Calculated properties

Q: What does rSCAN give for MnP-type FeAs (Pnma) (remark: doubtful: it includes the strain energy of another functional's geometry)?
A: The E_f is -0.11 eV per atom.
Experiment gives FeAs (Pnma) a formation enthalpy of -43.51 kJ/mol, or -0.2255 eV/atom (westerveldite, 298.15 K).

Q: What does DFT (LDA) give for tetragonal Ta3W3N4 (P4mm) (remark: doubtful: it includes the strain energy of another functional's geometry)?
A: The E_f is -0.96 eV per atom.

Task: estimate the PET-OMAD-S (machine-learned potential) result for Nb2CSn MAX phase (P63/mmc).
Answer: E_f -0.53 eV per atom

Q: What does PET-OMat-S (machine-learned potential) give for orthorhombic Rh2Co3Cu3Al8 (Pmm2)?
A: The E_f is -0.57 eV per atom.

Q: What does DFT (r2SCAN) give for orthorhombic CdSnCuO3 (Pmm2)?
A: The E_f is -0.96 eV per atom.

Q: What does DFT-PBE give for monoclinic SnGeSi10 (Cm)?
A: The E_f is 0.06 eV per atom.

Q: What does DFT-PBE give for hexagonal Co2Pt2PbGe (P-6m2) (remark: doubtful: it includes the strain energy of another functional's geometry)?
A: The E_f is 0.21 eV per atom.

Q: What does DFT-PBE give for hexagonal TaNbC2 (P-6m2) (remark: doubtful: it includes the strain energy of another functional's geometry)?
A: The E_f is -0.22 eV per atom.